crystal  space group  theory  remark  highest zone-center phonon [cm-1]
Sn3Au3AgIn2  P3m1  PET-OMat-S (machine-learned potential)  without LO-TO splitting  139
Ni2Pd3PtSi3  Amm2  PET-OMat-S (machine-learned potential)  without LO-TO splitting  382